First-principles data

We ran HSE06 on O on N's site next to S on N's site in BN (space group F-43m) (charge +1, spin 1/2, about Cs symmetry, nucleus: B with 2 N at 1.47 Å and 1 S at 1.70 Å, with the most spin) (remark: this charge is never the stable one; in a test radical the isotropic part was over 25% off the all-electron value) and found that its isotropic component of the boron-11 hyperfine interaction is 60.8 MHz and its dipolar hyperfine coupling T of ¹¹B (A∥ = a_iso + 2T) is 38.3 MHz.